RhPdNi2Ge2 [P4mm, No. 99], +1.5% axial strain in the [100] direction
functional: OFR2
computed band gap: 0.00 eV